First-principles data

Task: estimate the DFT-r2SCAN result for CLa₂MgRu (space group P4/mmm).
Answer: quadrupole coupling size (Mg) 4.15 MHz, highest NQR line (Mg) 1.24 MHz, field gradient Vzz (Ru) -24.8 ×10²¹ V/m², field gradient's asymmetry (Ru) 0.00, quadrupole coupling size (Ru) 276 MHz and highest NQR line (Ru) 82.8 MHz

Q: What does r2SCAN+rVV10 give for AsPTe₂Y₄ (space group P2/m)?
A: The states at Fermi level with spin-orbit coupling is 0.38 per eV per atom.

Q: What does DFT-r2SCAN give for AlMnPt₂ (space group P4/mmm)?
A: The energy of formation is -0.93 eV/atom.

Task: estimate the r2SCAN+rVV10 shifted to the HSE06 gap result for CdHg₂S₃ (space group Cc).
Answer: refractive index at 589 nm (at 3° from a) 2.71, refractive index at 589 nm (along b) 2.72 and refractive index at 589 nm (nearly perpendicular to the ab plane) 2.73